rhombohedral CuZnTe2 (R3m, No. 160); r2SCAN+rVV10; states at Fermi level with spin-orbit coupling 0.47 per eV per atom
triclinic Ni4Pt2Ga (P1, No. 1); r²SCAN; states at Fermi level with spin-orbit coupling 0.80 per eV per atom